r²SCAN gives Co1 Ga1 Rh1 V1 (space group F-43m, #216) a plasma frequency of 0.84 eV, a rms Fermi velocity of 1.69 ×10⁵ m/s, a resistivity times mean free path of 137 ×10⁻¹⁶ Ω m² and a spin polarisation of current of 100 %. r²SCAN gives LaMg2Pd9 (space group P4/mmm) a plasma frequency of 3.95 eV, a rms Fermi velocity of 3.44 ×10⁵ m/s, a resistivity times mean free path of 13.8 ×10⁻¹⁶ Ω m², a lowest plasma frequency of 3.70 eV, a highest plasma frequency of 4.07 eV and a resistivity times mean free path along best axis of 13.1 ×10⁻¹⁶ Ω m². r²SCAN gives Cu2 Ni1 Pd1 (space group Pmmn, #59) a plasma frequency of 4.04 eV, a rms Fermi velocity of 3.76 ×10⁵ m/s, a resistivity times mean free path of 12.8 ×10⁻¹⁶ Ω m², a lowest plasma frequency of 3.55 eV, a highest plasma frequency of 4.72 eV and a resistivity times mean free path along best axis of 10.3 ×10⁻¹⁶ Ω m². r2SCAN+rVV10 predicts that Bi2 Cl8 K1 (space group Cmmm, #65) has a plasma frequency of 2.25 eV, a rms Fermi velocity of 11.4 ×10⁵ m/s, a resistivity times mean free path of 111 ×10⁻¹⁶ Ω m², a lowest plasma frequency of 0.05 eV, a highest plasma frequency of 3.89 eV and a resistivity times mean free path along best axis of 37.0 ×10⁻¹⁶ Ω m². r²SCAN predicts that Al1 Mo5 Nb6 (space group Immm, #71) has a plasma frequency of 4.45 eV, a rms Fermi velocity of 4.66 ×10⁵ m/s, a resistivity times mean free path of 12.5 ×10⁻¹⁶ Ω m², a lowest plasma frequency of 4.16 eV, a highest plasma frequency of 4.69 eV and a resistivity times mean free path along best axis of 10.9 ×10⁻¹⁶ Ω m². r²SCAN gives Cu1 Ge4 Rh3 Y2 (space group P-4m2, #115) a plasma frequency of 4.39 eV, a rms Fermi velocity of 4.83 ×10⁵ m/s, a resistivity times mean free path of 13.2 ×10⁻¹⁶ Ω m², a lowest plasma frequency of 3.14 eV, a highest plasma frequency of 4.90 eV and a resistivity times mean free path along best axis of 10.7 ×10⁻¹⁶ Ω m². r²SCAN gives YbF2 (ytterbium difluoride) (space group P42/mnm, #136) a plasma frequency of 1.67 eV, a rms Fermi velocity of 1.34 ×10⁵ m/s, a resistivity times mean free path of 66.0 ×10⁻¹⁶ Ω m², a lowest plasma frequency of 1.64 eV, a highest plasma frequency of 1.68 eV and a resistivity times mean free path along best axis of 64.2 ×10⁻¹⁶ Ω m². r²SCAN predicts that D024 HfPt3 (space group P63/mmc) has a plasma frequency of 2.07 eV, a rms Fermi velocity of 5.62 ×10⁵ m/s, a resistivity times mean free path of 70.6 ×10⁻¹⁶ Ω m², a lowest plasma frequency of 1.87 eV, a highest plasma frequency of 2.43 eV and a resistivity times mean free path along best axis of 47.2 ×10⁻¹⁶ Ω m².